Q: What does r²SCAN+rVV10 give for an isolated Cu adatom on Ta(110) whose top layer contains Mg at a fraction of 1/4 (remark: not checked against measurements; the added element's arrangement is assumed)?
A: The E_exch, barrier for swapping with a top-layer atom is 1.005 eV.